wurtzite ZnO (P63mc), Tc on Zn's site, charge +1, spin 2, about Cs symmetry, nucleus: Zn with 4 O at 1.95 to 2.01 Å, 3.06 Å from the atom with the most spin; r2SCAN on HSE06 geometries (remark: the isotropic part lacks core polarization); ⁶⁷Zn Fermi contact parameter a 4.39 MHz; ⁶⁷Zn anisotropic hyperfine constant b (A∥ = a + 2b) 0.12 MHz